Calculated properties

## dolomite (MgCaC2O6)
PBEsol results
remark: doubtful
hole effective mass (harmonic mean over directions): 3.844 m_e

## orthorhombic ZrSnO3 (Amm2, No. 38)
r2SCAN results
hole effective mass (harmonic mean over directions): 0.575 m_e